First-principles data

[r²SCAN+rVV10] P63/mmc MoS2(0001) on Pbam Ca2SnO4(010): ideal work of separation = 0.571 J/m2, closest atomic contact across the interface = 3.11 Å, interface dipole barrier = 0.798 eV
[r²SCAN+rVV10] Ta2C(10-10) on SrCaGe(100) (remark: this method failed a lab check: work of separation): ideal work of separation = 2.27 J/m2